crystal & functional & ideal work of separation [J m⁻²] & smallest cross-interface atomic separation [Å] & interface dipole barrier [eV] \\
\hline
t-ZrO2 (001) covered by CuGaS2 (110), coincidence cell 2 & r²SCAN+rVV10 & 0.974 & 1.88 & 0.306 \\